Calculated properties

According to r2SCAN, BaSi6ON8 (space group Imm2) has a band edge's slope at 300 K (valence edge at a fixed lattice) of 0.37 meV/K, a band edge's zero point shift (valence edge at a fixed lattice) of 261 meV and a band edge's shift at 300 K (valence edge at a fixed lattice) of 330 meV.

According to r2SCAN, beta-gallium(II) sulfide has a band edge's slope at 300 K (conduction edge at a fixed lattice) of -0.34 meV/K, a band edge's zero point shift (conduction edge at a fixed lattice) of -67 meV and a band edge's shift at 300 K (conduction edge at a fixed lattice) of -136 meV.

According to r2SCAN, magnesium oxide has a band edge's slope at 300 K (valence edge at a fixed lattice) of 0.22 meV/K, a band edge's zero point shift (valence edge at a fixed lattice) of 335 meV and a band edge's shift at 300 K (valence edge at a fixed lattice) of 361 meV.

At the r2SCAN level, ordered Ge0.5Si0.5O2 (space group P3121) shows a band edge's slope at 300 K (valence edge at a fixed lattice) of 0.58 meV/K, a band edge's zero point shift (valence edge at a fixed lattice) of 441 meV and a band edge's shift at 300 K (valence edge at a fixed lattice) of 546 meV.